ordered Ga<sub>0.875</sub>Al<sub>0.125</sub>As (F-43m), substitutional Ta on the Al site (Ta<sub>Al</sub>), chemically ordered alloy | DFT (r2SCAN) | Bader charge on Ta for defect charge state q = +2 1.57 e | Bader charge on Ta for defect charge state q = +1 1.45 e | Bader charge on Ta for defect charge state q = 0 1.29 e